HSE06 hybrid DFT predicts that a Si vacancy near the interface of a HfO₂/SiO₂ stack on Si(001) (in Si, 1.7 Å from interface 1 (upper Si(001) face in contact with SiO₂), site coordinated by 4 Si) (remark: one site in one model; a nearby site is lower; a lower state of another sort isn't counted; the defect moves or rebonds away from this site; includes a wider rearrangement of the stack; this method missed its lab check) has a trap energy ET − EV for the +1/0 transition, referenced to the Si valence band of 0.39 eV, a (+1/0) charge transition level below the CBM of Si of 0.74 eV, a defect level (+1/0) above EV of a-SiO₂ of 4.35 eV, an energy from the +1/0 transition level up to the amorphous SiO₂ CBM of 3.12 eV, a defect level (+1/0) above EV of a-HfO₂ of 3.59 eV and an energy from the +1/0 transition level up to the amorphous HfO₂ CBM of 1.96 eV.
HISS predicts that an O vacancy near the interface of Hf₀.₅Zr₀.₅O₂/SiO₂ on the (001) surface of Si (2.1 Å into the amorphous SiO2 from interface 2, the first interface of SiO2 with Hf0.5Zr0.5O2, at a site bonded to 2 Si) (remark: one site in one model; one charge is only metastable; includes a wider rearrangement of the stack; not converged with the cell's size; the same calculation in HSE06 missed its lab check) has a trap energy ET − EV for the +1/0 transition, referenced to the Si valence band of -0.35 eV.
HISS predicts that a Si dangling bond (backed by three Si, a centre of the Pb family) with added OH near the interface of SiO₂/Si(001) (model 3) (0.9 Å from interface 1 on the Si side) (remark: one site in one model; one charge is only metastable; a lower structure may be missing; the passivant also bonds to other atoms; its rebonding leaves an atom further out short of a bond; its depth differs with its charge; the same calculation in HSE06 missed its lab check) has a trap energy ET − EV for the +2/+1 transition, referenced to the Si valence band of -0.06 eV.
TASK predicts that a silicon vacancy (V_Si) in the vicinity of the Si(001)-Al₂O₃ interface (8.6 Å into the Si from interface 2, the lower (001) face of Si against Al2O3, at a site bonded to 4 Si) (remark: one site in one model; one charge is only metastable; a nearby site is lower; a lower state of another sort isn't counted; the same calculation in HSE06 missed its lab check) has a trap energy ET − EV for the +2/+1 transition, referenced to the Si valence band of -0.58 eV.